Task: estimate the DFT (r2SCAN) result for CoPdAs (space group F-43m) (remark: doubtful: a missing or small moment may come from starting with too little spin, or none).
Answer: volume 14.8 Å³ per atom